First-principles data

We ran harmonic transition-state theory on rev-vdW-DF2 on MoO2Br2(ads) → MoO2Br(ads) + Br(ads) on Mo(110) at a H precoverage of 5.3 nm⁻² (1.12 nm² cell) (remark: this method missed its lab check on clean surfaces' barriers; may be too fast, as any rise to the separated fragments isn't counted) and found that its log10 of the reactive uptake coefficient at 300 °C, excluding site blocking by the layer is 0.0.
When the reaction Ru(C2H5)Cp(CO)2* → Ru(cyclo[CCHCHCHCH])(C2H5)(CO)2* + H* on Ru(0001) precovered with 5.0 O per nm² (1.59 nm² cell) is calculated with harmonic transition-state theory on RPBE//rev-vdW-DF2 (remark: may be too fast, as any rise to the separated fragments isn't counted), the log10 of the reactive uptake coefficient at 300 °C, excluding site blocking by the layer is -15.2.
We ran harmonic transition-state theory on rev-vdW-DF2 on RhCl(CO)2(ads) → RhCl(CO)(ads) + CO(ads) on Si-covered Rh(111), initial Si coverage 9.9 atoms nm⁻² (1.01 nm² cell) (remark: this method missed its lab check on clean surfaces' barriers; may be too fast, as any rise to the separated fragments isn't counted) and found that its log10 of the reaction probability per incident gas molecule at 300 °C is 0.0.